Formula	Symmetry	Functional	Remark	ΔE_mix vs. Fm-3m Ag and Fm-3m Fe [meV atom⁻¹]
Ag3Fe	Pm-3m, No. 221	DFT (PBE)	not the ground state; doubtful: it includes the strain energy of another functional's geometry	332.8
Fe3Ag	Pm-3m	PW91	doubtful: it includes the strain energy of another functional's geometry	211.8
FeAg	P4/mmm	DFT (PBEsol)	doubtful: the cell and its end members may not have kept one structure	391.5